Simulation summary

crystal & space group & functional & result \\
\hline
IrLaSb & Pnma & DFT-r2SCAN & mean La Bader volume 21.3 Å^3; mean Ir Bader volume 25.6 Å^3; mean Sb Bader volume 23.2 Å^3 \\
CdO4Sr3 & Cmmm & DFT-r2SCAN & mean Sr Bader volume 16.3 Å^3; mean Cd Bader volume 16.7 Å^3; mean O Bader volume 15.7 Å^3 \\
Ag2Ga5 & R-3m & DFT-r2SCAN & mean Ag Bader volume 18.6 Å^3; mean Ga Bader volume 17.6 Å^3 \\
Ac2N2Pt & I4/mmm & DFT-r2SCAN & mean Pt Bader volume 24.8 Å^3; mean Ac Bader volume 22.2 Å^3; mean N Bader volume 14.5 Å^3 \\
Au2PdZn & P4/mmm & DFT-r2SCAN & mean Pd Bader volume 15.8 Å^3; mean Au Bader volume 18.0 Å^3; mean Zn Bader volume 11.3 Å^3 \\
Cu2NaNbS4 & Ama2 & DFT-r2SCAN & mean Na Bader volume 11.0 Å^3; mean Cu Bader volume 13.8 Å^3; mean Nb Bader volume 14.0 Å^3; mean S Bader volume 32.7 Å^3 \\
CoTi3 & Pnma & DFT-r2SCAN & mean Ti Bader volume 13.8 Å^3; mean Co Bader volume 20.2 Å^3 \\
K5Mo4O16Yb & C2/c & DFT-r2SCAN & mean K Bader volume 19.5 Å^3; mean Yb Bader volume 12.6 Å^3; mean Mo Bader volume 10.8 Å^3; mean O Bader volume 17.3 Å^3 \\